Calculated properties

r2SCAN + SOC gives the Zr-V-Fe compound Zr3VFe4 (space group P4/mmm, no. 123) a MAE density of -0.40 MJ/m³ and a MAE of -0.064 meV per magnetic atom.

r2SCAN + SOC gives Zr3NbFe8 (space group R3m) a MAE density of 0.022 MJ/m³ and a MAE of 0.0030 meV per magnetic atom.

r2SCAN + SOC predicts that BaV6S8 (space group R-3) has a MAE density of 0.0081 MJ/m³ and a MAE of 0.0024 meV per magnetic atom.

r2SCAN + SOC gives the Fe-Pd-Ag compound FePd4Ag2 (space group R-3m, no. 166) a MAE density of -0.020 MJ/m³ and a MAE of -0.013 meV per magnetic atom.

r2SCAN + SOC predicts that the Mo-Cr-Mn compound MoCrMn (space group Imma, no. 74) has a MAE density of 2.13 MJ/m³, a MAE of 0.26 meV per magnetic atom, an anisotropy field of 11 T, a dimensionless magnetic hardness (κ) of 3.45 and an upper bound on (BH)_max of 45 kJ/m³.

r2SCAN + SOC gives the Fe-V-Sn compound Fe2VSn (space group Fm-3m, no. 225) a MAE density of -0.11 MJ/m³ and a MAE of -0.019 meV per magnetic atom.

r2SCAN + SOC predicts that Ca2Co2Ga (space group Immm) has a MAE density of 0.22 MJ/m³ and a MAE of 0.066 meV per magnetic atom.

r2SCAN + SOC gives Ti2Fe3Si4 (titanium iron silicide) (space group Cmce, no. 64) a MAE density of 0.63 MJ/m³, a MAE of 0.22 meV per magnetic atom, an anisotropy field of 4.0 T, a dimensionless magnetic hardness (κ) of 2.22 and an upper bound on (BH)_max of 32 kJ/m³.

r2SCAN + SOC predicts that the Y-Mn-Fe compound Y3MnFe8 (space group R3m, no. 160) has a MAE density of -0.0064 MJ/m³ and a MAE of -0.0008 meV per magnetic atom.

r2SCAN + SOC gives SrFe2Rh3 (space group P6/mmm) a MAE density of -0.30 MJ/m³ and a MAE of -0.097 meV per magnetic atom.

r2SCAN + SOC predicts that the Ni-Pd-Cu compound Ni2Pd3Cu3 (space group Immm, no. 71) has a MAE density of 0.44 MJ/m³, a MAE of 0.14 meV per magnetic atom, an anisotropy field of 4.6 T, a dimensionless magnetic hardness (κ) of 3.09 and an upper bound on (BH)_max of 12 kJ/m³.

r2SCAN + SOC gives Sc2TaMn5B2 (space group P4/mbm) a MAE density of 1.79 MJ/m³, a MAE of 0.29 meV per magnetic atom, an anisotropy field of 5.2 T, a dimensionless magnetic hardness (κ) of 1.74 and an upper bound on (BH)_max of 148 kJ/m³.

r2SCAN + SOC predicts that TaVO4 (tantalum vanadium oxide) (space group P2/c, no. 13) has a MAE density of 0.083 MJ/m³ and a MAE of 0.034 meV per magnetic atom.

r2SCAN + SOC predicts that the Hf-V-Pd compound HfV2Pd9 (space group P4/mmm, no. 123) has a MAE density of 0.027 MJ/m³ and a MAE of 0.015 meV per magnetic atom.

r2SCAN + SOC predicts that Zr4CoZn (space group P4/mcc) has a MAE density of -0.35 MJ/m³ and a MAE of -0.25 meV per magnetic atom.

r2SCAN + SOC gives Ca2FeZnN (calcium iron zinc nitride) (space group P4/mmm, no. 123) a MAE density of 0.52 MJ/m³ and a MAE of 0.30 meV per magnetic atom.

r2SCAN + SOC predicts that Rb2MnSe3 (space group Cmcm) has a MAE density of 0.0048 MJ/m³ and a MAE of 0.0055 meV per magnetic atom.

r2SCAN + SOC predicts that the Mn-Co-Rh-Al compound MnCoRhAl (space group F-43m, no. 216) has a MAE density of -0.93 MJ/m³ and a MAE of -0.15 meV per magnetic atom.

r2SCAN + SOC gives CoNiCuSi (space group F-43m) a MAE density of 0.085 MJ/m³ and a MAE of 0.023 meV per magnetic atom.

r2SCAN + SOC predicts that Bi6MnTe10 (bismuth manganese telluride) (space group R-3m, no. 166) has a MAE density of 0.0070 MJ/m³ and a MAE of 0.025 meV per magnetic atom.

r2SCAN + SOC gives NaBiMnCl6 (space group P-31c) a MAE density of 0.0025 MJ/m³ and a MAE of 0.0037 meV per magnetic atom.

r2SCAN + SOC gives Ti5FeRh4 (space group P4/mmm) a MAE density of 0.042 MJ/m³ and a MAE of 0.038 meV per magnetic atom.

r2SCAN + SOC gives Mn2Pd9As (manganese palladium arsenide) (space group P4/mmm, no. 123) a MAE density of -0.22 MJ/m³ and a MAE of -0.12 meV per magnetic atom.

r2SCAN + SOC predicts that Sc3Co7B2 (scandium cobalt boride) (space group R-3m, no. 166) has a MAE density of -0.51 MJ/m³ and a MAE of -0.065 meV per magnetic atom.